Simulation summary

crystal; symmetry; case; theory; result
orthorhombic NiSi (nickel silicide); Pnma, #62; interstitial P diffusion, at rest P takes a site of Ni and pushes that atom out, at the highest saddle for diffusion in three dimensions, P next to 4 Si and 5 Ni, host Si displaced off the lattice sites; r²SCAN; "lower vibrational energy ħω of P perpendicular to the migration path (host atoms fixed) 44 meV; vibrational quantum of P for the higher of two modes orthogonal to the reaction coordinate (rigid host) 49 meV"
cubic Rh; Fm-3m, #225; P interstitial, P at its preferred site, with 6 Rh in its coordination shell; r²SCAN; "smallest ħω of the three localized P modes in a rigid host lattice 58 meV; second-lowest of the three local vibrational mode energies of P (host atoms fixed) 58 meV; highest vibrational mode energy ħω of P (host atoms fixed) 58 meV"
cubic Ni-Al compound NiAl; Pm-3m, #221; P interstitial, other low-energy P position, 4 Ni + 2 Al coordination, distance to nearest ideal Ni site 1.41 Å; r²SCAN; "smallest ħω of the three localized P modes in a rigid host lattice 36 meV; second-lowest of the three local vibrational mode energies of P (host atoms fixed) 53 meV; highest vibrational mode energy ħω of P (host atoms fixed) 57 meV"
cubic Ir; Fm-3m, #225; interstitial P diffusion, P in 4-fold Ir coordination at the rate-determining saddle point for three-dimensional diffusion; r²SCAN; "lower vibrational energy ħω of P perpendicular to the migration path (host atoms fixed) 79 meV; vibrational quantum of P for the higher of two modes orthogonal to the reaction coordinate (rigid host) 79 meV"